Calculated properties

Calculations on the reaction Ta(NH2)F5* → TaF5* + NH2* on N-terminated ε-TaN(10-11) with optB88-vdW//rev-vdW-DF2 (remark: this method puts whole depositions too far uphill; a bond is so stretched that an adsorbate may be little more than its pieces) yield a reaction energy with each species adsorbed separately of -1.24 eV.
Calculations on coherently strained Mo on Re(0001) (3 ML film) with r²SCAN+rVV10 yield a work function (WF) of 5.01 eV, a shortest bond from the contact layer to a substrate Re atom of 2.76 Å, a Bader partial charge per atom in the first layer of 0.19 e, a magnitude of the Hirshfeld spin moment per top-layer atom of 0.00 Bohr magnetons and a d-band center (εd) of the topmost layer relative to EF of -0.06 eV.
With rev-vdW-DF2, we obtain for the reaction chain-C6* → CCCC* + C2* on Si-terminated IrSi(011) (axes b < a < c) (chain-C6: a chain of bare carbon atoms) (remark: this method missed its lab check) an activation barrier relative to the adsorbed reactant of 1.72 eV.
Calculations on Nb at the Σ3 (112)[1-10] symmetric tilt grain boundary in bcc Mo (one solute atom per 0.73 nm²) with DFT-r2SCAN (remark: this method missed its lab check) yield a solute binding energy at the most stable site relative to a substitutional site in bulk Mo, negative if bound of 0.04 eV.
Calculations on H_i in amorphous InGaZnO4 with a low mass density of 4.75 g/cm³ (charge -1, hydroxyl O bonded to Zn at 2.02 and 2.16 Å and In at 2.31 Å, next O at 2.33 Å from H) with DFT-r2SCAN (remark: a learned potential made the glass; this method's wavenumbers just missed their lab check) yield a ν_O-H (harmonic) of 3738 cm^-1, a bond length d(O-H) of 0.966 Å and a Bader charge of the hydrogen atom of 0.58 e.
With r²SCAN+rVV10, we obtain for a nonpolar o-phase (Pbcn) Hf0.5Zr0.5O2 (101) film with 8 layers of metal ions and vacuum on both sides (clean slab, Hf and Zr on alternating planes, indexed to a 4.9 × 5.7 × 5.2 Å bulk cell) (remark: not checked against measurements; it may have no barrier to the lower form; only metastable) a modulus of the in-plane polar displacement uIP (cations relative to anions, slab centre) of 0.068 Å and a magnitude of the relative cation–anion displacement along the surface normal in the middle of the slab of 0.009 Å.
With ωB97M-V//ωB97X-D3(BJ), we obtain for gaseous C8H11 (SMILES [CH]1/C=C\CC/C=C\C1) (remark: not checked against measurements) an IE_ad of 6.75 eV.
With DFT-HSE06, we obtain for hexagonal wurtzite AlN having Ca on 18.8% of its cation sites and compensating vacancies on 6.25% of its N sites (zero pressure, one Al39Ca9N45 SQS) a longitudinal acoustic velocity along c (open circuit) of 8.64 km s⁻¹.
With DFT-r2SCAN, we obtain for the Vac_{Ti} defect in rutile TiO2 (charge -4, atom: Ti with 6 O at 1.81 to 2.10 Å, 2.8 Å from the defect) a ground-state q_Bader(Ti) of 2.30 e and a change in Ti Bader charge relative to the perfect crystal of -0.04 e.
Calculations on the reaction Hf(NMe2)4 → C8H23HfN4* + H* (by C-H scission; Hf(NMe2)4 = tetrakis(dimethylamido)hafnium) at a full inhibitor layer of pyrrole (bound by pyrrole → C4H4N* + ½ H2; 4.7 per nm²), less one molecule per cell, on clean (110) surface of tungsten (cell footprint 1.48 nm²) with rev-vdW-DF2//r²SCAN+rVV10 (remark: not checked against measurements) yield a saddle-point energy relative to the isolated reactants of -0.19 eV, a transition-state energy relative to the adsorbed state of 0.77 eV, a ΔE‡ shift of the TS level by the inhibitor (inhibited − uninhibited, best site on each) of 2.85 eV and a reaction energy to the adsorbed products, relative to the separated reactants of -0.43 eV.
With r²SCAN with HSE06 band edges, we obtain for the Ni_{i} defect in AlN (at the chemical-potential limit giving the lowest formation energy, Δμ(Ni) = 0 eV (elemental reference)) (remark: a lower state may be missing; not checked against measurements) a formation energy (charge +1, Fermi level at VBM) of 2.67 eV, a formation energy (charge 0, Fermi level at VBM) of 5.38 eV, a formation energy (charge -1, Fermi level at VBM) of 10.93 eV and a defect formation energy with EF halfway between the VBM and CBM of 5.38 eV.
Calculations on the reaction O-H* + Ti(NMe2)4 → O-Ti(NMe2)3* + HNMe2 (Ti(NMe2)4 = tetrakis(dimethylamido)titanium) at a full inhibitor layer of acetic acid (bound by AcOH + OH* → C2H3O2* + H2O; 3.4 per nm²), less one molecule per cell, on amorphous SiO2 with 4.1 OH/nm² (1.45 nm² periodic slab, gas held at 10 Pa) with transition-state theory on r²SCAN+rVV10 (remark: not checked against measurements; one patch of a glass that a learned potential made; the separated products may be too high; the slab has a lower form; with estimated vibrations) yield a kB T² d ln k_des/dT for the gaseous product at 250 °C of 0.63 eV, a log10(A_des / s⁻¹) for the gaseous product at 250 °C of 18.7 and a lg(k_des/s⁻¹) for gaseous product desorption, T = 250 °C of 12.7.
With HSE06-D3(BJ)//r²SCAN+rVV10, we obtain for the reaction (O)2HfCl2* + H2O → (O)2HfCl(OH)* + HCl (co-reactant's ligand exchange; following O-H* + HfCl4 → O-HfCl3* + HCl and then O-H* + O-HfCl3* → (O)2HfCl2* + HCl; the grafted Hf is bonded to two O of the surface) on m-HfO2(-111) surface with mixed hydroxylation, 2.3 bridging and 2.3 terminal OH per nm² (cell cross-section 1.31 nm² parallel to the surface) (remark: r2SCAN+rVV10 missed its lab check on barriers; a higher saddle may lie on the way; the products lie above the transition state; the reference surface relaxed to a lower form; the saddle covers only part of the step) a forward reaction barrier from the adsorbed state of 1.43 eV, an energy of the transition state above the separated reactants of -0.07 eV and an overall energy barrier including desorption (largest rise from any state to a later one) of 2.02 eV.
Calculations on atomic oxygen overlayer on the iridium (211) surface (1.09 nm² of surface per periodic cell) with optB88-vdW//rev-vdW-DF2 (remark: the surface itself rearranges; a forced packing, past saturation) yield an E_f per adsorbate at 20.1 nm⁻² (average, referenced to O2(g)) of -1.11 eV.
Calculations on gaseous ZnCl⁻ (singlet, anion of: zinc monochloride) with ωB97X-D3(BJ) yield a vibrational zero-point energy of 0.012 eV and a harmonic vibrational frequency of 198 cm^-1.
Calculations on N on C's site next to N on C's site in C (Fd-3m) (in its lowest form at each charge) with DFT-r2SCAN yield a relaxation volume of the defect with charge 0 of 1.4 Å³, a slope of the defect formation energy versus biaxial strain in the (001) plane (tensile positive) for charge state 0 of -71 meV/%, a strain sensitivity of the defect formation energy under [110] uniaxial tensile stress, signed minimum over orientations (q = 0) of -158 meV/% and a strain sensitivity of the defect formation energy under [110] uniaxial tensile stress, signed maximum over orientations (q = 0) of 88 meV/%.